First-principles data

## wolframite-type ScTaO4 (space group P2/c), Nb substituting for Ta, 1 in 4
SCAN results
remark: doubtful: it includes the strain energy of another functional's geometry
substitution energy: 0.4 eV

## (101)-oriented Co5NbTi4 surface (space group P4/mmm, tetragonal), 11.4 Å film
DFT (PBEsol) results
electron spin polarization in an energy window around EF: 22.53 %

## BC3K2N3 (space group Fdd2, orthorhombic), substitutional P impurity at the N site (5-fold site), 1 in 12
HSE06 hybrid DFT results
lattice constant a: 10.53 Å
b lattice parameter: 13.95 Å
length of lattice vector c: 9.358 Å
mean shortest interatomic distance from the doping site: 1.586 Å
per-atom volume change ΔV/V0: 4.226 %

## ordered Sn0.45Ge0.15Si0.4 (space group C2, monoclinic)
r2SCAN meta-GGA results
energy of mixing ΔE_mix (reference states: Ge3Si2 and Sn3Si2, both in space group Imm2): 11.76 meV atom⁻¹

## CdHgZnS3 (space group P21), (100) surface, 6.0 Å film
BEEF-vdW results
CBM depth below vacuum: 4.3 eV

## CuNa5O2Te (space group P4/mmm, tetragonal), substitutional As impurity at the Te site, 1 in 4
r2SCAN meta-GGA results
lattice constant a: 4.676 Å
length of lattice vector c: 8.309 Å
avg. dopant–NN distance (12 neighbors): 3.166 Å
per-atom volume change ΔV/V0: -1.116 %

## ilmenite-type NiO3Ti, substitutional Si impurity at the Ni site, 1 in 8
BEEF-vdW results
remark: not the ground state
calculated widest band gap in the vicinity of the Fermi level: 0.902 eV
calculated energy of the lowest unoccupied state relative to the highest occupied state: 0.000 eV

## AgSr2Zn (space group P4/mmm, tetragonal)
HISS results
D(E) averaged from about 0.4 eV below to about 0.4 eV above EF: 0.641 states/eV per atom

## Pt2SrZr2 (space group I4/mmm, tetragonal), neutral vacancy on the Sr sublattice, 25-atom cell
r2SCAN+rVV10 results
D(E) averaged from about 0.4 eV below to about 0.4 eV above EF: 0.561 states/eV per atom

## (101)-oriented AuNi3Zn2 surface (space group P4/mmm, tetragonal), 8.0 Å film
rMS-RPBEl results
remark: doubtful: it includes the strain energy of another functional's geometry
γ_surf: 1.7 J/m^2

## (001)-oriented Rh2W surface (space group I4_1/amd, tetragonal), 17.2 Å film
r2SCAN+SOC results
electron work function: 5.0 eV

## AtBrGe (space group P3m1, trigonal)
r2SCAN+rVV10 results
lattice constant a: 4.181 Å
length of lattice vector c: 6.660 Å

## AsNbO4 (space group P-1, triclinic)
rVV10 results
electron effective mass m*: 2.60 m_0

## Ag6Al (space group C2/m, monoclinic), substitutional Pt impurity at the Ag site (next to 11 Ag and 1 Al), 1 in 24
HSE12s results
D(E) averaged from about 0.4 eV below to about 0.4 eV above EF: 0.244 states/eV per atom

## As2HfNi2 (space group P-3m1, trigonal), substitutional Pt impurity at the Ni site, 1 in 12
DFT-LDA results
remark: doubtful: it includes the strain energy of another functional's geometry
substitution energy: 0.4 eV

## IrNb4Ru5 (space group P-1, triclinic)
optB86b-vdW results
calculated band gap: 0.0 eV

## Mg2RhAu (space group Fm-3m)
DFT (PBEsol) results
D(E) averaged from about 0.2 eV below to about 0.2 eV above EF: 0.486 states/eV per atom
average vF: 5.982 10⁵ m/s

## Ag2S4SnSr (space group I222, orthorhombic)
HSE06 hybrid DFT results
average volume per atom: 24 Å³ per atom

## MgRhZr (space group Pnma, orthorhombic), substitutional Cu impurity at the Rh site, 1 in 8
HSE06 hybrid DFT results
D(E) averaged from about 0.4 eV below to about 0.4 eV above EF: 0.483 states/eV per atom

## (311)-oriented BaBi3 surface (space group Pm-3m, cubic), 4.6 Å film
r2SCAN meta-GGA results
remark: doubtful
electron work function: 2.8 eV

## (110)-oriented L21 Co2GaTa surface, 8.3 Å film
HSE06 hybrid DFT results
calculated band gap: 0.0 eV

## ordered Hf0.2Zr0.8Zn (space group P4/mmm, tetragonal), substitutional Ti impurity at the Hf site, 1 in 4
r2SCAN meta-GGA results
lattice constant a: 3.305 Å
length of lattice vector c: 16.56 Å
avg. dopant–NN distance (8 neighbors): 2.757 Å
per-atom volume change ΔV/V0: -0.645 %

## Bi2MoO6 (space group P4_2/mnm, tetragonal), substitutional Ti impurity at the Bi site, 1 in 8
r2SCAN meta-GGA results
lattice constant a: 4.974 Å
length of lattice vector c: 10.20 Å
avg. dopant–NN distance (6 neighbors): 2.033 Å
per-atom volume change ΔV/V0: -3.094 %

## Ru6SiV5 (space group Cmmm, orthorhombic)
HSE06 hybrid DFT results
D(E) averaged from about 0.4 eV below to about 0.4 eV above EF: 0.743 states/eV per atom

## Co2Cu3Ti3 (space group P-62m, hexagonal)
DFT (PBEsol) results
E_f: -0.2 eV atom⁻¹

## HfV2O6 (space group C2/m), (110) surface, 12.9 Å film
r2SCAN meta-GGA results
γ_surf: 1.0 J/m^2

## Ba2CoAgN (space group P4/mmm), neutral Ag vacancy, 30-atom cell
DFT (PBEsol) results
D(E) averaged from about 0.4 eV below to about 0.4 eV above EF: 0.540 states/eV per atom

## F6OsZn (space group R-3, rhombohedral), substitutional Nb impurity at the Os site, 1 in 4
r2SCAN meta-GGA results
net spin magnetic moment per cell: 5 μB

## Zr2Co2Al (space group Immm), (100) surface, 6.0 Å film
SevenNet-l3i5 (machine-learned potential) results
γ_surf: 1.6 J/m^2

## (110)-oriented ordered LaSe0.8S0.2 surface (space group I4/mmm, tetragonal), 6.0 Å film
DFT (PBEsol) results
D(E) averaged from about 0.2 eV below to about 0.2 eV above EF: 0.498 states/eV per atom

## MgCd8 (space group I4/mmm)
SevenNet-l3i5 (machine-learned potential) results
average volume per atom: 22 Å³ per atom

## CdSe4Y2 (space group I4_1/amd, tetragonal), substitutional Cl impurity at the Se site, 1 in 16
HSE06 hybrid DFT results
remark: doubtful: it includes the strain energy of another functional's geometry
substitution energy: 0.2 eV